DFT results

compound; method; density [g/cm³]; energy above competing phases [meV/atom]; cohesive energy [eV/atom]
delafossite LuAgO₂; r2SCAN+rVV10; 8.48; 10; 5.86